Simulation summary

crystal & space group & theory & remark & electron effective mass [m_e] \\
\hline
tetragonal Cs2SbO3F & I4mm, No. 107 & DFT-PBEsol & doubtful & 0.46 \\
monoclinic K2Cd2SnTe4 & C2/m, No. 12 & DFT (LDA) & - & 0.26 \\
rhombohedral BeMg3S3Se & R3m, No. 160 & DFT (LDA) & doubtful & 0.42 \\
MgAl2Se4 & I422 & DFT-PBEsol & - & 0.12 \\
orthorhombic Ga2AlPSb2 & Imm2, No. 44 & PBEsol+D3(BJ) & doubtful: the gap is so narrow that the bands may be inverted & 0.04 \\
monoclinic SnGe2SiO8 & C2/m, No. 12 & DFT (LDA) & - & 0.28 \\
tetragonal barium molybdate & I4_1/amd, No. 141 & DFT-r2SCAN & - & 1.12 \\
tetragonal CsRbGeF4Br2 & I-4m2, No. 119 & DFT-PBEsol & - & 0.64 \\
Mg3Se2Te & Imm2 & mBJ & - & 0.25 \\
K2Sb2STe2Se & P1 & DFT-r2SCAN & - & 0.40 \\
rhombohedral Mg3ZnS4 & R-3m, No. 166 & DFT-r2SCAN & - & 0.35 \\
Pb4CdSe2Te3 & R3m & rev-vdW-DF2 & - & 0.17 \\
monoclinic GeZrSnO6 & Cm, No. 8 & DFT-PBEsol & - & 0.39 \\
rhombohedral In2Ga5P3As4 & R3m, No. 160 & DFT-r2SCAN & - & 0.07 \\
Rb2NaAgTiTe4 & C222 & DFT-PBEsol & - & 1.06 \\
CsMgRhCl6 & P312 & DFT (LDA) & doubtful & 4.44 \\
KInSe2 & P-3m1 & vdW-DF3-opt1 & - & 0.14 \\
orthorhombic Zr3GeO8 & Pmmm, No. 47 & DFT-r2SCAN & - & 0.39 \\
monoclinic RbLiCdO2 & C2/m, No. 12 & vdW-DF-C09 & - & 0.33 \\
Sr2SnS3Se & Ama2 & N12 & - & 0.40 \\
Rb2AuAgSe2 & C2/m & DFT-HSE06 & - & 0.35 \\
monoclinic Ca2YAgSe4 & P2/m, No. 10 & DFT-PBEsol & - & 0.41 \\
cubic Ba2HfPtO6 & Fm-3m, No. 225 & DFT-r2SCAN & doubtful & 0.47 \\
tetragonal CsLiHgTe2 & I-4m2, No. 119 & DFT-PBEsol & - & 0.11 \\